formula, system, theory, remark, result
dissociation step *CH3CH → *CH3 + *CH on the (110) facet of Mo, -, RPBE//rev-vdW-DF2, not checked against measurements, reaction energy (each species adsorbed separately) -0.75 eV
"AlN(0001), with NH2 on three in four of the top Al atoms and NH3 on the rest", "etch step *Al + *NH2 + HCl(g) → *Al-Cl + NH3(g) (HCl turning NH2 into NH3), 1.00 nm² cell", RPBE//r2SCAN+rVV10, not checked against measurements; the polar slab has an unscreened field, "reaction energy (from the separated reactants to the separated products, at the best site found) -1.01 eV; reaction energy (from the separated reactants to the adsorbed products, before desorption) -0.65 eV"